DFT results

Calculations on a neutral Al monovacancy (site 3 of 3) in orthorhombic Ga3Al3PSb5 (Pmm2) (24-atom cell, from the pure elements) with r2SCAN (remark: doubtful) yield a defect formation energy of 2.71 eV.